DFT results

With r2SCAN+U fit to orders, we obtain for Fe2F5 in C2 (transition: Curie) a Curie-Weiss temperature by the fit to orders of -99 K and a magnon bandwidth by the fit to orders of 28 meV.
Calculations on KCo2P2 in I4/mmm with r2SCAN meta-GGA yield a net magnetic moment of 0.00 μB/atom.
Calculations on HfTlCsO3 in Cmcm with PBEsol, Reuss's bound at 300 K yield a Reuss bulk modulus at 300 K by PBEsol of 29 GPa.
With r2SCAN meta-GGA, we obtain for OsReMo in Amm2 a net magnetic moment of 0.00 μB/atom.
Calculations on Re4BC in P-6m2 with r2SCAN meta-GGA yield a formation energy of -0.17 eV/atom.
With r2SCAN+rVV10, we obtain for Zn2Be4V3N9 in P1 a volume of 9.5 Å³/atom.
Calculations on Co16Re6Si7 in Fm-3m with r2SCAN meta-GGA yield a computed band gap of 0.00 eV.
Calculations on dimanganese trisulfate (Mn2(SO4)3) in P-1 with r2SCAN meta-GGA yield a net magnetic moment of 0.00 μB/atom.
With r2SCAN meta-GGA, we obtain for PbZnRh in Pnma a shear modulus of 39 GPa and a Young's modulus of 104 GPa.
With r2SCAN meta-GGA, we obtain for NbAuSe2 in P6_3/mmc a volume of 21.4 Å³/atom.
Calculations on vacancy-ordered double perovskite cesium hexabromotellurate(IV) with HSE06 under pressure (with r2SCAN+rVV10's cells and pressures) yield a HSE06 gap's slope with the logarithm of the volume of 2.43 eV and a least direct HSE06 gap's slope with the logarithm of the volume of 1.44 eV.
With r2SCAN+U, we obtain for NiLa2O3F2 in Cccm a density of 6.60 g/cm³ and an energy above competing phases of 108 meV/atom.